crystal, space group, case, measured, theory, remark, result
TiN, -, -, bulk modulus = 292 GPa, GGA-PBEsol, -, incompressibility 302 GPa
Zr6Co16Ge7, Fm-3m, -, -, GGA-PBE, -, net magnetization 0.0 μ_B/atom
Ga6P2As3Sb, No. 8, -, -, GFN1-xTB (tight binding), -, volume 24 Å³/atom
Mn5Fe5B4Si2, No. 8, -1% biaxial strain parallel to (001), -, GGA-PBEsol, -, net magnetization 1.0 μ_B/atom
ordered Na0.5Li0.5Se, No. 164, -, -, DFT-LDA, -, E_form -0.8 eV/atom
Fe2GeSi, P-6m2, +2% biaxial strain in the (0001) plane, -, MACE-MPA-0 (machine-learned potential), -, volume 14 Å³/atom
ordered Cd0.75Hg0.25S0.5Se0.5, No. 25, -, -, MACE-MPA-0 (machine-learned potential), -, volume 28 Å³/atom
ZnSiS3, No. 9, "+3% [001] uniaxial strain, lateral dimensions fixed", -, GGA-PBE, doubtful, hole conductivity effective mass (directional harmonic mean) 1.565 m_e